Calculated properties

When the (11-20) surface of CrMo3C2N2 (P-3m1) (5.7 Å film) is calculated with LDA (remark: doubtful), the E_vac − EF is 4.5 eV.

When ScInO3 (R3c) is calculated with PBE, the C33 is 221.1 GPa, the C44 is 67.46 GPa, the Poisson's ratio (Hill) is 0.315, the vL (polycrystal) is 6.797 km/s, the polycrystalline shear wave velocity is 3.531 km/s and the Debye characteristic temperature from elastic data is 505.1 K.

We ran HSE06 on cubic ScAuGe (F4̄3m, no. 216) and found that its calculated bandgap energy is 0.5 eV.

We ran rev-vdW-DF2 on neutral lithium in an interstitial position (Liᵢ) in 2H-WTe₂ (under -1.5% of biaxial strain in the (0001) plane, 24-atom cell) and found that its maximum host-atom displacement is 0.165 Å.

When triclinic Mg₃SnGe₂Si₂N₈ (P1, no. 1) is calculated with SevenNet-0 (machine-learned potential), the VRH shear modulus G is 64.93 GPa, the polycrystalline Young's modulus (Hill) is 167.1 GPa, the highest Γ-point phonon frequency of the simulation cell is 792.5 1/cm, the Poisson's ratio (Hill) is 0.286, the vL (polycrystal) is 7.116 km/s and the polycrystalline shear wave velocity is 3.892 km/s.

When Fe2S3 (phase not stated) is measured, the density is 4.3 g/cm³ (293 K). We ran PBEsol on rhombohedral Fe₂S₃ (R3̄c, no. 167) and found that its cell parameter a is 5.779 Å, its c is 13.75 Å, its mass density is 5.206 g/cm³, its mean nearest-neighbor separation is 2.217 Å and its minimum interatomic distance is 2.217 Å.

When an iodine-on-selenium substitution (I_Se) (next to 1 Bi and 2 Sb) in a sheet of BiSbSe₂Te (1 in 8) is calculated with RPBE+D3 (remark: doubtful), the E_vac − EF is 4.4 eV.

We ran r²SCAN on a neutral Ru-on-W antisite in WRu (P-6m2) (36-atom cell) and found that its electronic DOS in a window of about ±0.4 eV centered on the Fermi energy is 0.801 states/eV per atom.

When the (010) facet of monoclinic BaSnS₂ (P2₁/c, no. 14) (12.1 Å film) is calculated with PET-OMat-S (machine-learned potential), the surface energy γ is 0.2 J/m².

When AlB2-type YSi₂ is calculated with r²SCAN, the electronic DOS in a window of about ±0.2 eV centered on the Fermi energy is 0.586 states/eV per atom.

Measurements on undoped MgSiO3 (enstatite, Pbca) find a band gap of 8.8 eV (300 K, normal-incidence specular reflectance). We ran HSE06@PBE on a nitrogen-on-oxygen substitution (N_O) (site 2 of 3) in monoclinic MgSiO₃ (C2/m, no. 12) (1 in 18) and found that its calculated largest gap near EF is 3.248 eV, its calculated energy of the lowest unoccupied state relative to the highest occupied state is 2.541 eV, its net spin magnetization integrated over the cell is 1 μB and its maximum local spin moment is 0.271 μB.

We ran r²SCAN on a neutral oxygen vacancy defect (Vac_O) (4-fold site) in hexagonal ScBiO₂S (P6̄m2, no. 187) (30-atom cell, from the pure elements) and found that its energy of formation is 3.7 eV.